AgAl3 (space group P-6m2) by DFT (LDA) → density of states N(E) averaged over approximately E_F ± 0.2 eV 0.370 states/eV per atom
FeNiB2 (space group Pmn21), (100) surface, 9.2 Å film by DFT-PBE (remark: doubtful: it includes the strain energy of another functional's geometry) → specific surface energy 2.99 J/m²
TaNbB2 (010) (space group #38), film 8.2 angstroms in thickness by DFT-PBEsol → WF 4.18 eV
NiAs-type MnSb (11-20), film 8.2 angstroms in thickness by DFT-PBE → magnetic moment 1.65 μB/atom
Mg2CdIn2SiO8 (space group #8) by rSCAN → average electron effective mass 0.29 m0
TiO2, (100) film, about 9 Å thick, with Te for the outermost O by DFT-PBE → WF 4.63 eV
Li4Mg2SiSn (space group #35), V(Li) (q = 0) center (site 1 of 5), pure-element reservoirs, 32-atom supercell by DFT-PBEsol → defect formation energy 0.22 eV
RuO2 (space group #136), F(i) (q = 0) center, O-rich limit, 24-atom supercell by DFT-PBE (remark: doubtful: it includes the strain energy of another functional's geometry) → defect formation energy 2.18 eV
PaSO (space group #216) by MACE-MPA-0 (machine-learned potential) → volume 18.4 A^3/atom
3C-SiC (space group F-43m), neutral C vacancy, 32-atom cell, Si-rich by DFT-PBEsol (remark: doubtful: the cell isn't fully relaxed) → defect formation energy 4.15 eV
Ga5InN6 (space group #156), V(N) (q = 0) center (site 5 of 6), 48-site supercell by PBE0 (remark: doubtful) → total magnetic moment per cell 0.994 μB
Pb3C2Ge (11-20) (space group #156), film 8.0 angstroms in thickness by DFT-PBE → conduction band minimum below the vacuum level 4.13 eV
Zn5SeTe4 (space group Imm2), (100) surface, 8.5 Å film by DFT-PBEsol → specific surface energy 0.34 J/m²
Ba3CaRu2O9 (space group P63/mmc), neutral Ba vacancy (site 1 of 2), 30-atom cell by DFT (r2SCAN) → average outward breathing displacement of the defect's nearest neighbours 0.035 Å, maximum host-atom displacement 0.202 Å
Ti2TaNbAl12 (space group #47) by rSCAN → density of states N(E) averaged over approximately E_F ± 0.4 eV 0.291 states/eV per atom
rhombohedral Bi (11-20) (space group #166), film 11.5 angstroms in thickness by DFT-PBE (remark: doubtful) → WF 4.23 eV [experiment: Bi (R-3m): work function 4.25 eV (photoelectric)]